- zb-AlN:In with In on 25% of cation sites, σ = 0, single SQS configuration, Al₃₆In₁₂N₄₈: r²SCAN+rVV10 (remark: not checked against measurements) energy difference from the wurtzite phase, E − E_wurtzite 37.1 meV per formula unit
- Si dangling bond (backed by two Si and one Ge) with N in place of the Si near the interface of HfO2/SiO2 on Si0.75Ge0.25(001) strained to Si, Si₀.₇₅Ge₀.₂₅ side, 0.5 Å from interface 1, i.e. the upper (001) face of Si₀.₇₅Ge₀.₂₅ meeting SiO₂: HSE06 hybrid DFT (remark: one site in one model) total spin magnetic moment (q = -2) 0.00 μ_B, shortest bond length of the N atom, to Si, charge state -2 1.679 Å, IAO atomic charge of N for the defect in charge state -2 -1.10 e
- clean (110) facet of W, reaction SiMe2(nBu)(NMe2) → C8H20NSi* + H* (by C-H scission; SiMe2(nBu)(NMe2) = butyl(dimethylamino)dimethylsilane), at a gas pressure of 10 Pa, in a 1.13 nm² simulation cell: transition-state theory on optB88-vdW//r²SCAN+rVV10 (remark: r2SCAN+rVV10 missed its lab check on sticking probabilities; crowded by its periodic images) Arrhenius activation energy of the reaction from the adsorbed state at 250 °C 0.30 eV, log k (base 10, k in s⁻¹) for the surface reaction from the adsorbed state at 250 °C 9.4, log10(k_rev/s⁻¹) at 250 °C 0.8, log10 of the reaction probability per impingement at T = 250 °C 0.0
- hydrogenated amorphous carbon (a-C:H) with 36% H (modelled as C96H54), reaction C=C + HF → C(F)-CH of one molecule with one C=C bond, at one 1.34 Å bond picked as typical, with the attacked C bonded to 3 C, and the double bond's other C to 1 H and 2 C at angles of 118° and 118° to the bond: r²SCAN+rVV10 (remark: barely checked against measurements; the glass is a bond-switching model; probably about 0.2 eV too low, to judge by coupled cluster on molecules) saddle-point energy (isolated molecule + pristine glass taken as zero) 1.78 eV, barrier to reaction from the molecule's energetically most favourable state beside the bond 0.80 eV
- beta-Si3N4 in P63/m, Ge on Si's site, charge -1, spin 1/2, about Cs symmetry, nucleus: Ge with 4 N at 1.88 to 1.92 Å, part of the defect and with the most spin: DD-PBE0 on HSE06 geometries (remark: this charge is never the stable one; the isotropic part lacks core polarization) a_iso(⁷³Ge) -628 MHz, ⁷³Ge anisotropic hf coupling A_aniso (A∥ = A_iso + 2A_aniso) -10.0 MHz
- gas-phase reaction TaI3 → TaI2 + I: CCSD(T)//PBE0-D3(BJ) (remark: a ground state's spin is unsure) bond dissociation enthalpy (BDE) at 298 K 317.7 kJ/mol
- amorphous In-Ga-Zn-O (In:Ga:Zn = 2:1:3), Zn atom (bonded to 4 O; to 6 O without the defect; 2.44 Å from the defect) at interstitial H (charge +1; as a hydroxyl; nearest metals Zn at 2.4 Å, Zn at 2.4 Å, In at 2.7 Å, In at 2.8 Å and In at 2.8 Å): LAK on r²SCAN geometries (remark: such values missed their lab check; a learned potential made the glass) ⁶⁷Zn quadrupole coupling constant (C_Q) 23.0 MHz
- α-cristobalite SiO2(101) with 4.9 single silanols per nm², O atom (in C9H17HfN2O3; bonded to C and O) of the adsorbed product of the step O-Hf(C5H5)(NMe2)2* + O3 → O-Hf(NMe2)2(C5H5O3)* (earlier: HfCp(NMe2)3 binds at O-H and loses NMe2 as HNMe2), coverage 0.61 per nm²: HSE06 ΔSCF on r²SCAN+rVV10 geometries (remark: its lab check passed, but had no case like this; the product may have lower forms; less sure, as electrons probably drifted into a level that the hole pulls down) BE(O 1s) relative to E_vac of the surface prior to adsorption (single-line experimental calibration) 539.07 eV, O 1s CLS relative to the substrate component 1.12 eV